DFT results

Ge4SSe3 (space group Cmc21), sheet, 2 layers by r²SCAN+rVV10 (remark: doubtful) -> electron affinity 3.57 eV
FeRhS<sub>4</sub>(010) (space group P2<sub>1</sub>/c), 5.5 Å film by PBEsol -> work function 4.80 eV
Zr<sub>5</sub>Ru (space group P4/mmm), neutral Ru vacancy (VRu), 24-atom cell by r2SCAN (remark: doubtful: the average over energy may be far from the value at the Fermi level itself, and can even change the other way) -> density of states within about 0.4 eV of the Fermi level 1.111 states/eV per atom
CoPdAu<sub>2</sub>In (space group P3m1), neutral In-on-Au antisite defect (InAu) (11-fold site), 30-atom cell by r²SCAN+rVV10 -> density of states within about 0.4 eV of the Fermi level 0.459 states/eV per atom, net spin moment of the cell 0.100 μB, largest spin moment on one atom 2.137 μB